{"formula": "crystalline InGaZnO4 (R3m) at a substitutional Zr doping level of 1.4×10²¹/cm³ (Ga-site fraction 11.1%)", "case": "ordered uncharged dopants in a crystal with separate gallium and zinc layers, r2SCAN-optimized lattice of the undoped material, spin-orbit effects ignored", "xc": "HSE06 on r²SCAN geometries", "remark": "this method missed its lab check", "calculated doping-induced band gap change between the host-like band edges [eV]": -0.028}
{"formula": "Al7InN8", "sg": "Cm, #8", "case": "phosphorus incorporated on the aluminum sublattice (PAl), ordered alloy, Wyckoff position 2a, coordinated by 4 N at an average distance of 1.91 Å", "xc": "HSE06", "remark": "the host's gap may be too narrow", "charge-state transition level (+2/0) referenced to the VBM [eV]": 3.55, "charge-state transition level (+2/0) under the CBM [eV]": 1.00}
{"formula": "gaseous CH3CH2OSi(CH2CH2)(OCH2CH3)2", "xc": "ωB97M-V//ωB97X-D3(BJ)", "remark": "not checked against measurements", "IE_ad [eV]": 6.26}
{"formula": "Se vacancy with added 2 H near the interface of amorphous HfO2 on monolayer WSe2", "case": "distance to interface 1 = 1.6 Å, in 1L-WSe2", "xc": "HSE06+D3(BJ)", "remark": "one site in one model", "net magnetic moment (spin only) in charge state -2 [μ_B]": 0.00}